Computed values

Task: estimate the optB88-vdW//rev-vdW-DF2 result for the ruthenium (10-11) surface with adsorbed C6H6 (surface cell area 1.59 nm²) (remark: not checked against measurements).
Answer: average E_ads at 0.6 adsorbates/nm², negative for exothermic adsorption -2.42 eV, average E_ads at 1.3 adsorbates/nm², negative for exothermic adsorption -2.36 eV, average E_ads at 1.9 adsorbates/nm², negative for exothermic adsorption -2.28 eV and average E_ads at 2.5 adsorbates/nm², negative for exothermic adsorption -2.19 eV

Task: estimate the rev-vdW-DF2 result for a layer of adsorbed COD on the Ir(111) slab (1.61 nm² cell, cod: 1,5-cyclooctadiene) (remark: not checked against measurements).
Answer: average E_ads at 0.6 adsorbates/nm², negative for exothermic adsorption -2.13 eV, average E_ads at 1.2 adsorbates/nm², negative for exothermic adsorption -2.04 eV, average E_ads at 1.9 adsorbates/nm², negative for exothermic adsorption -1.98 eV, average E_ads at 2.5 adsorbates/nm², negative for exothermic adsorption -1.82 eV and average E_ads at 3.1 adsorbates/nm², negative for exothermic adsorption -1.78 eV

Q: What does rev-vdW-DF2 give for the rhodium (211) surface with adsorbed C2H4 (surface cell area 1.07 nm²)?
A: The average E_ads at 0.9 adsorbates/nm², negative for exothermic adsorption is -1.63 eV, the average E_ads at 1.9 adsorbates/nm², negative for exothermic adsorption is -1.60 eV, the average E_ads at 2.8 adsorbates/nm², negative for exothermic adsorption is -1.60 eV, the average E_ads at 3.7 adsorbates/nm², negative for exothermic adsorption is -1.45 eV, the average E_ads at 4.7 adsorbates/nm², negative for exothermic adsorption is -1.35 eV and the average E_ads at 5.6 adsorbates/nm², negative for exothermic adsorption is -1.27 eV.

Q: What does rev-vdW-DF2 give for an adlayer of NO on Mo(110) (1.12 nm² cell)?
A: The average E_ads at 0.9 adsorbates/nm², negative for exothermic adsorption is -3.82 eV, the average E_ads at 3.6 adsorbates/nm², negative for exothermic adsorption is -3.89 eV, the average E_ads at 5.3 adsorbates/nm², negative for exothermic adsorption is -3.71 eV, the average E_ads at 7.1 adsorbates/nm², negative for exothermic adsorption is -3.46 eV, the average E_ads at 8.9 adsorbates/nm², negative for exothermic adsorption is -3.15 eV and the average E_ads at 10.7 adsorbates/nm², negative for exothermic adsorption is -2.94 eV.

Q: What does r2SCAN+rVV10//rev-vdW-DF2 give for CO adsorbed on Co/Si-terminated CoSi2(110) (surface cell area 1.21 nm²) (remark: not checked against measurements; the surface itself rearranges; a forced packing, past saturation)?
A: The average E_ads at 13.2 adsorbates/nm², negative for exothermic adsorption is -0.89 eV.

Task: estimate the r2SCAN+rVV10//rev-vdW-DF2 result for the CH3 adlayer on the Mo/Si-terminated (110) surface of tetragonal MoSi2 (surface cell area 1.25 nm²) (remark: not checked against measurements; the surface itself rearranges; at best metastable in rev-vdW-DF2; a forced packing, past saturation).
Answer: average E_ads at 12.8 adsorbates/nm², negative for exothermic adsorption -1.03 eV